DFT results

Calculations on SeF6 [R-3] (gap: G0W0) with the Bethe-Salpeter equation (on r2SCAN's bands, from G0W0's gap) yield a calculated photon energy of the first bright exciton (counted from G0W0's gap) of 6.53 eV.
Calculations on cotunnite (lead chloride) (gap: G0W0) with the Bethe-Salpeter equation (on r2SCAN's bands, from G0W0's gap) yield a calculated photon energy of the first bright exciton (counted from G0W0's gap) of 5.33 eV.
With the Bethe-Salpeter equation (on r2SCAN's bands, from G0W0's gap), we obtain for Cs2SiB4O9 [C2] (gap: G0W0) a calculated photon energy of the first bright exciton (counted from G0W0's gap) of 7.72 eV.
Calculations on Ca2V2O7 [P-1] (gap: G0W0) with the Bethe-Salpeter equation (on r2SCAN's bands, from G0W0's gap) yield a calculated photon energy of the first bright exciton (counted from G0W0's gap) of 3.93 eV.